We ran HSE06+D3 on As_Se in GaPSe4 (P-42c, #112) (1 in 32) and found that its a is 6.106 Å, its length of lattice vector c is 9.202 Å, its doped-site bond distance d_avg, averaged over the 2 nearest neighbours is 2.390 Å and its lattice volume change on a per-atom basis is 0.181 %.

We ran DFT (r2SCAN) on Ge_In (next to 4 P) in In4NP3 (Amm2, #38) (1 in 16) and found that its a is 3.996 Å, its cell length b is 8.027 Å, its length of lattice vector c is 11.31 Å, its doped-site bond distance d_avg, averaged over the 4 nearest neighbours is 2.316 Å and its lattice volume change on a per-atom basis is -1.263 %.

When Te_S (next to 2 Ca and 4 Ge) in Ca3GeS4 (Pmm2, #25) (1 in 16) is calculated with DFT (r2SCAN), the a is 3.999 Å, the cell length b is 11.45 Å, the length of lattice vector c is 4.051 Å, the doped-site bond distance d_avg, averaged over the 6 nearest neighbours is 2.944 Å and the lattice volume change on a per-atom basis is 2.032 %.

When P_C (next to 2 Hf and 4 V) in Hf2VC3 (I4/mmm, #139) (1 in 15) is calculated with DFT (r2SCAN), the a is 3.230 Å, the length of lattice vector c is 13.59 Å, the doped-site bond distance d_avg, averaged over the 6 nearest neighbours is 2.478 Å and the lattice volume change on a per-atom basis is 3.698 %.

We ran DFT (r2SCAN) on HfZrTaSi6 (P2, #3) and found that its a is 4.878 Å, its cell length b is 6.755 Å and its length of lattice vector c is 4.904 Å.

We ran hybrid DFT (HSE06) on a two-dimensional (2D) nanosheet of ordered W0.5Mo0.5S1.5Se0.5 and found that its a is 3.189 Å, its cell length b is 5.515 Å and its vertical height h between the lowest and highest atoms is 3.253 Å.

When Mg_Ge in rhombohedral GeTe (1 in 16) is calculated with DFT (r2SCAN), the a is 4.194 Å, the length of lattice vector c is 10.98 Å, the doped-site bond distance d_avg, averaged over the 6 nearest neighbours is 3.025 Å and the lattice volume change on a per-atom basis is -0.488 %.

When Li_In (site 1 of 2) in gamma-InSe (12.5% Li) is calculated with rVV10, the a is 4.175 Å, the length of lattice vector c is 24.97 Å, the doped-site bond distance d_avg, averaged over the 4 nearest neighbours is 2.914 Å and the lattice volume change on a per-atom basis is 2.500 %.

We ran r²SCAN+D3(BJ) on SbTe (P-3m1, #164) and found that its a is 4.297 Å and its length of lattice vector c is 24.18 Å. As measured, it has a = 4.26, c = 23.9 Å (BiSe type).

When TiNb5Mo6 (Immm, #71) is calculated with DFT (r2SCAN), the a is 4.536 Å, the cell length b is 6.419 Å and the length of lattice vector c is 13.61 Å.

When Zn_Ni (next to 4 B, 4 Fe and 7 Ni) in FeNi3B2 (C2, #5) (5.56% Zn) is calculated with DFT-PBEsol, the a is 6.503 Å, the cell length b is 4.954 Å, the length of lattice vector c is 6.519 Å, the doped-site bond distance d_avg, averaged over the 15 nearest neighbours is 2.485 Å and the lattice volume change on a per-atom basis is 0.846 %.

We ran hybrid DFT (HSE06) on Br_S (site 2 of 6) in KP2BiS6 (P2_1, #4) (1 in 24) and found that its a is 6.741 Å, its cell length b is 7.977 Å, its length of lattice vector c is 9.957 Å, its mean separation between the doped site and its nearest neighbour (NN) is 2.901 Å and its lattice volume change on a per-atom basis is 3.164 %.

When BaO6Cl2 (Fdd2) is calculated with hybrid DFT (HSE06), the a is 11.89 Å, the cell length b is 13.41 Å and the length of lattice vector c is 7.824 Å.

We ran DFT (r2SCAN) on Cu_Ti in Ti2Rh (I4/mmm, #139) (1 in 18) and found that its a is 3.037 Å, its length of lattice vector c is 9.813 Å, its doped-site bond distance d_avg, averaged over the 14 nearest neighbours is 2.886 Å and its lattice volume change on a per-atom basis is -0.778 %.

We ran DFT (r2SCAN) on In3Al4As4Sb3 (Cm, #8) and found that its a is 7.429 Å, its cell length b is 4.289 Å and its length of lattice vector c is 24.70 Å.

We ran DFT (r2SCAN) on Hf substituting for Zr in YZrN2 (R-3m) (1 in 7) and found that its a is 3.321 Å, its length of lattice vector c is 16.47 Å, its doped-site bond distance d_avg, averaged over the 6 nearest neighbours is 2.270 Å and its lattice volume change on a per-atom basis is -0.291 %.